DFT results

According to DFT (LDA), a neutral Ag interstitial in Ca2AgZn5 (P21/m) (32-atom cell, from the pure elements) (remark: doubtful: it includes the strain energy of another functional's geometry) has a formation energy of -0.06 eV.